Computed values

| compound | system | theory | remark | result |
|---|---|---|---|---|
| clean RuAl(110) | reacted AlCl3 (split into AlCl2 (on Ru) and Cl (on Al and Ru)), coverage 1.00 per nm² | r2SCAN on r2SCAN+rVV10 geometries | other products may be lower | work function with the adsorbate 5.37 eV |
| the gas-phase dissociative ionization e⁻ + Mo(CO)(PH3) → Mo(PH3)⁺ + CO + 2 e⁻ | - | ωB97M-V//ωB97X-D3(BJ) | not checked against measurements; a ground state's spin is unsure; the neutral has a lower form | thermochemical threshold energy at 0 K 6.66 eV |
| amorphous mixed oxide of indium, gallium and zinc in the atomic proportions 1:3:2 | O atom (bonded to 1 Ga and 2 Zn; 2.82 Å from the defect) at an O vacancy (charge 0; the missing O was bonded to 3 Ga; nearest metals Ga at 1.4 Å, Ga at 1.7 Å, Ga at 2.1 Å, Ga at 3.5 Å and Ga at 3.5 Å) | HSE06 on r2SCAN geometries | such values missed their lab check; a learned potential made the glass | quadrupole coupling C_Q of ¹⁷O 5.76 MHz |
| gas-phase dissociative ionization e⁻ + ReO2Me → Re(O)Me⁺ + O + 2 e⁻ | - | PBE0-D3(BJ)//ωB97X-D3(BJ) | not checked against measurements; a ground state's spin is unsure | thermochemical threshold energy at 0 K 14.93 eV |
| the reaction CuI* + Al* → AlI* + Cu* on Cu(111) | - | harmonic transition-state theory on rev-vdW-DF2 | this method missed its lab check on barriers; close to its periodic image, so may depend on the cell's size | log10 of the backward rate constant in s⁻¹ (300 °C, per site at unit coverages) 11.7 |
| bare W(110) | reaction Zr(NMe2)4 → C8H23N4Zr* + H* (by C-H scission; Zr(NMe2)4 = tetrakis(dimethylamido)zirconium) at a full inhibitor layer of acetic acid (bound by AcOH → C2H3O2* + ½ H2; 7.4 per nm²), less one molecule per cell,, 1.48 nm² cell, gas at 10 Pa | transition-state theory on optB88-vdW//r2SCAN+rVV10 | not checked against measurements; an unconfirmed saddle; with estimated vibrations | Arrhenius activation energy of the reaction from the adsorbed state (250 °C) 1.88 eV; log10 of the rate constant of the reaction from the adsorbed state in s⁻¹ (250 °C) -10.2; log10 of the reaction probability per collision (250 °C) -23.2 |
| gaseous PtH | name: platinum monohydride | binary-encounter-Bethe (BEB) theory on Hartree-Fock orbitals with an ωB97M-V threshold | not checked against measurements; its ionization threshold is unsure; Hartree-Fock's electronic state may differ from DFT's | total electron-impact ionization cross section at 70 eV 7.24 Å²; total electron-impact ionization cross section at 100 eV 7.02 Å²; total electron-impact ionization cross section at 200 eV 5.63 Å²; total electron-impact ionization cross section at 500 eV 3.37 Å²; total electron-impact ionization cross section at 1000 eV 2.06 Å² |
| clean MgO(100) | surface Mg atom (bonded to 5 O, and to Cl of the adsorbate; 0.1 Å above the adsorbate-free surface's top heavy atom; one of 4 alike) beside intact adsorbed ZrCl4, coverage 0.71 per nm² | PBEsol ΔSCF on r2SCAN+rVV10 geometries | its lab check passed, but had no case like this; a bond of the surface opens | core-level Mg 2p3/2 binding-energy shift (relative to the substrate's own line) 0.87 eV |
| wurtzite zinc oxide | P_O defect | DFT (r2SCAN) | this charge state isn't settled | Bader charge of the P atom (defect charge +5) 2.49 e; Bader charge of the P atom (defect charge +4) 2.60 e; Bader charge of the P atom (defect charge 0) -0.76 e; Bader charge of the P atom (defect charge -1) -0.99 e |
| polar orthorhombic (Pca21) ZrO2 with Tm on 18.8% of the cation sites and compensating vacancies on 4.69% of the O sites | stress-free, one quasi-random Zr26Tm6O61 cell, single domain, axis 1 the long one and 3 along the polarization as counted from fluorite | r2SCAN+rVV10 | the polar phase is strongly distorted; functionals disagree widely | clamped-ion piezoelectric constant e33 0.40 C/m²; internal-strain part of the piezoelectric constant e33 -0.48 C/m² |
| Cp adsorbed on Ni/Si-terminated NiSi(111) precovered with 13.0 Si per nm² | 1.16 nm² cell | optB88-vdW//rev-vdW-DF2 | the same calculation in rev-vdW-DF2 missed its lab check on clean surfaces | formation energy (against CH4(g) and H2(g)) 5.13 eV; change in adsorption energy from the clean surface (positive if weaker) 0.81 eV |
| vacancy-compensated Mg-doped Hf0.5Zr0.5O2 (monoclinic, P21/c) with 3.12% Mg on cation sites and 1.56% vacancies on O sites | clamped to the polar phase's (001) plane at 0% biaxial strain, in its own lowest orientation, one quasi-random Zr16Hf15MgO63 cell | HSE06 on r2SCAN+rVV10 geometries | not checked against measurements | theoretical band gap (counting any defect levels) 5.5 eV |
| polar orthorhombic (Pca21) HfO2 with Ce on 25% of the cation sites | stress-free, one quasi-random Hf24Ce8O64 cell | r2SCAN+rVV10 | - | lattice constant a 5.305 Å; lattice constant b 5.138 Å; lattice constant c 5.162 Å |
| otherwise Cl-saturated Si(001)(2×1) | reaction PH2C(CH3)3(g) → PHC(CH3)3* + H* (dissociative adsorption) at the two atoms of one dimer (bare Si and bare Si), 2.36 nm² cell | transition-state theory on RPBE//r2SCAN+rVV10 | r2SCAN+rVV10 missed its lab check on barriers | log10 of the rate constant of crossing the barrier in s⁻¹ (from the adsorbed state, 400 °C) 7.5; log10 of the rate constant of crossing the barrier in s⁻¹ (from the adsorbed state, 600 °C) 8.7; log10 of the rate constant of crossing the barrier in s⁻¹ (from the adsorbed state, 800 °C) 9.6; log10 of the rate constant of crossing the barrier in s⁻¹ (from the adsorbed state, 1000 °C) 10.1 |
| amorphous Al2O3 with 7.2 OH per nm² | reaction AlMe3 → AlMe2* + Me* (AlMe3 = trimethylaluminium), 1.11 nm² cell, gas at 10 Pa | transition-state theory on r2SCAN+rVV10 | this method missed its lab check on sticking probabilities; includes a surface proton's move; one patch of a glass that a learned potential made; other bonds change too; the slab has a lower form; with estimated vibrations | log10 of the prefactor of the reaction from the adsorbed state in s⁻¹ (250 °C) 11.9; log10 of the rate constant of the reaction from the adsorbed state in s⁻¹ (250 °C) 6.3 |
| methylated amorphous SiO2 as a model for SiOCH, with 2.8 Si–CH3 nm⁻² and 1.4 OH nm⁻² | reaction [C2H3O2]* + CoCp2 → C5H5* + [C2H3O2]Co(C5H5) (CoCp2 = bis(cyclopentadienyl)cobalt) at a full inhibitor layer of acetic acid (bound by AcOH + OH* → C2H3O2* + H2O; 0.7 per nm²), 1.45 nm² cell, gas at 10 Pa | transition-state theory on optB88-vdW//r2SCAN+rVV10 | not checked against measurements; a higher saddle may lie on the way; from a constrained structure, not a true saddle; its electronic state is in doubt; one patch of a glass that a learned potential made; the by-product is still bonded; the slab may have a lower form; with estimated vibrations | log10 of the net rate per site in s⁻¹, ignoring competing reactions (150 °C) -25.6; log10 of the net rate per site in s⁻¹, ignoring competing reactions (250 °C) -20.7; log10 of the net rate per site in s⁻¹, ignoring competing reactions (350 °C) -17.4 |